SrAu3Ga2 (space group P6/mmm); DFT-LDA; volume: 20 Å³ per atom
MgFePdPt (space group Pmma), 75% unlike-species pairs, Pmma ordering; PET-OMat-S (machine-learned potential); transverse speed of sound in a polycrystal: 2.284 km/s; elastic Debye temperature: 308.9 K